Calculated properties

Task: estimate the r²SCAN result for In at the hcp Ru Σ7 (21-30)[0001] symmetric tilt GB (one Ru atom replaced by solute per 0.61 nm² of GB, 2.7 Å from the boundary plane) (remark: this method missed its lab check).
Answer: E_seg vs. substitutional solute in bulk Ru (E_seg < 0: segregation favored) -0.98 eV

Q: What does RPBE give for Al segregant at the N-terminated Ru(0001)/TiN(111) coincidence interface (A = 1.01 nm² per solute, coincidence lattice of 16:13 surface meshes, azimuthal rotation 13.9°, TiN strained by 0.3% and 0.3%) (remark: not checked against measurements; an idealized interface, with no sites tried inside the TiN)?
A: The E_seg at the most favorable segregation site, relative to a substitutional site in bulk Ru (negative if bound) is -0.83 eV.

Q: What does r²SCAN give for the Ru(0001)/β-Si3N4(0001) CSL heterointerface containing Ti (solute replacing the most open Ru atom, one per 1.58 nm², 25:3 surface-cell coincidence, 30° rotation, strain on Si3N4 2.6% and 2.6%) (remark: not checked against measurements; an idealized interface, with no sites tried inside the Si3N4)?
A: The E_seg vs. substitutional solute in bulk Ru (E_seg < 0: segregation favored) is -0.80 eV.

Task: estimate the r²SCAN result for Mo dopant at the coincident-lattice interphase boundary between Ru(0001) and body-centred cubic Ta(110) (substituting on the most open Ru site, one solute atom per 0.76 nm², matched at 6:5 surface cells, rotated by 19.5°, Ta strained by 0.2% and -1.8%) (remark: not checked against measurements; an idealized interface, with no sites tried inside the Ta).
Answer: E_seg vs. substitutional solute in bulk Ru (E_seg < 0: segregation favored) 0.24 eV